{"formula": "ferroelectric LiNbO3", "case": "-3% strain along [11-20], no Poisson relaxation", "xc": "PBEsol", "remark": "doubtful", "effective mass of electrons [m0]": 1.23}
{"formula": "Sc2GaN3", "sg": "P-3m1, #164", "xc": "LDA", "effective mass of electrons [m0]": 0.38}